orthorhombic indium aluminum phosphide In2AlP3 (Imm2) by HSE06@PBE => calculated energy gap 2.1 eV
trigonal Ga4N3P (P3m1), Ge replacing P (Ge_P), 1 in 4 by DFT-PBEsol (remark: doubtful) => electronic DOS in a window of about ±0.4 eV centered on the Fermi energy 0.081 states/eV per atom
orthorhombic lead lanthanum niobium oxide Pb2LaNbO6 (Pmm2) by DFT-PBEsol => formation energy from the elements -2.2 eV atom⁻¹
Mo2WS4TeSe, freestanding sheet by rSCAN (remark: doubtful) => electron affinity (EA) 3.7 eV
rhombohedral ZrSiC2 (11-20) surface (R3m), 6.6 Å film by DFT (LDA) => ionization potential (IP) 3.8 eV
rhombohedral Mg-Pb compound MgPb (R-3m) by PET-MAD-S 1.6 (machine-learned potential) (remark: doubtful: it relaxed to a cell whose proportions differ from the given one's by over 8%) => formation energy from the elements -0.1 eV atom⁻¹
Mg3P2 (P-3m1), (11-20) surface, 12.4 Å film by PBE+D3 => ionization potential (IP) 4.3 eV
GaBSb2 (P3m1), (11-20) surface, 6.0 Å film by DFT-PBEsol (remark: doubtful) => electronic DOS in a window of about ±0.2 eV centered on the Fermi energy 0.199 states/eV per atom